Task: estimate the HSE06-D3(BJ)//r2SCAN+rVV10 result for the etch step F2(g) → F (on a further H) + F (on a further N), with the surface's N-H parted, which frees HF (the first reaction of F2 near the Si-N back bond of (*N)3SiF) on amorphous Si₃N₄ with 4.3 × 10¹⁴ F/cm² and 4.3 × 10¹⁴ NH/cm² (at a site with one N that starts bonded to Si at 1.74, Si at 1.77 and Si at 1.79 Å, 1.16 nm² cell) (remark: not checked against measurements; its edge-sharing tetrahedra may be unusually reactive; one patch of a glass that a learned potential made; one site of one small amorphous model; the surface is metastable, as it has a lower form).
Answer: reaction energy (from the separated reactants to the product) -1.95 eV

Q: What does optB88-vdW//rev-vdW-DF2 give for the decomposition of surface-bound CHCHCHCC to surface-bound CHCHCH and C2 on silicon-terminated CoSi₂(111) (remark: not checked against measurements)?
A: The reaction energy (each species adsorbed separately) is 0.54 eV.

Task: estimate the r2SCAN+rVV10 result for the reaction Si-N + HF → Si-F + H-N of one molecule with one Si-N bond in silicon-rich hydrogenated amorphous silicon nitride (SiN:H) with 13% H (modelled as Si52N56H16) (mean over 3 typical bonds) (remark: this method missed its lab check on reaction energies; the glass is a bond-switching model; many such bonds gave no path; at some sites the attacked bond doesn't fully break).
Answer: reaction energy (from the free gas and the empty glass, negative if favourable) 0.54 eV

Q: What does RPBE//rev-vdW-DF2 give for the reaction acac* + HCOOH* → Hacac* + HCOO* on Ru(0001) (Hacac: acetylacetone (enol), acac: acetylacetonate) (remark: not checked against measurements)?
A: The reaction energy (each species adsorbed separately) is -0.38 eV.

Task: estimate the rev-vdW-DF2 result for the reaction NHNH* → NHN* + H* on Ir(211) (remark: not checked against measurements).
Answer: reaction energy (each species adsorbed separately) -0.10 eV

Task: estimate the HSE06-D3(BJ)//r2SCAN+rVV10 result for the reaction Hf(NMe2)4 → Hf(NMe2)3* + NMe2* (Hf(NMe2)4 = tetrakis(dimethylamido)hafnium) on amorphous InGaZnO4 with 6.9 OH per nm² (1.16 nm² cell) (remark: not checked against measurements; one patch of a glass that a learned potential made; the slab has a lower form).
Answer: reaction energy (from the separated reactants to the adsorbed products) -1.80 eV

Task: estimate the optB88-vdW//rev-vdW-DF2 result for SiCl₃F* dissociation to SiCl₂F* and Cl* on Mo/Si-terminated t-MoSi₂(110) (remark: not checked against measurements).
Answer: reaction energy (each species adsorbed separately) -0.36 eV

Task: estimate the rev-vdW-DF2 result for the reaction MoO2(NH2)Br2* → MoO2(HBr)(NH)Br* on Mo/N-terminated β-Mo2N(001) (remark: this method puts whole depositions too far uphill).
Answer: reaction energy (each species adsorbed separately) 1.57 eV

Q: What does ωB97M-V//r2SCAN+rVV10 give for the reaction Ru(chd)(CO)3 → Ru(chd)(CO)2* + CO (Ru(chd)(CO)3 = tricarbonyl(1,3-cyclohexadiene)ruthenium) on methyl-functionalized amorphous SiO₂ (model of SiOCH) with 2.8 Si-CH₃/nm² and 1.4 OH/nm² (1.45 nm² supercell) (remark: not checked against measurements; one patch of a glass that a learned potential made; the slab may have a lower form)?
A: The reaction energy (from the separated reactants to the adsorbed products) is 0.36 eV, the reaction energy (from the separated reactants to the separated products) is 0.68 eV and the desorption energy of the gaseous product is 0.32 eV.

Q: What does r2SCAN+rVV10 give for the reaction Si2H6 → SiH2(SiH3)* + H* (opening one of the surface's Si-Ge bonds) on Si₀.₅Ge₀.₅(100)-(2×1):Cl (1 Cl per dimer atom) (1.22 nm² supercell) (remark: not checked against measurements; one random arrangement of the alloy)?
A: The reaction energy (from the separated reactants to the adsorbed products, with the surface annealed) is 0.24 eV.

Q: What does optB88-vdW//rev-vdW-DF2 give for Si(CH₃)₃(OH)* → Si(CH₃)₃* + OH* on Mo(110) (remark: not checked against measurements)?
A: The reaction energy (each species adsorbed separately) is -0.60 eV.

Q: What does RPBE//rev-vdW-DF2 give for the reaction of adsorbed N,N'-dimethylacetamidinate with adsorbed H₂O₂ to give adsorbed N,N'-dimethylacetamidine and adsorbed OOH on Cu(111) (HMe-amd: N,N'-dimethylacetamidine, Me-amd: N,N'-dimethylacetamidinate) (remark: not checked against measurements)?
A: The reaction energy (each species adsorbed separately) is -0.02 eV.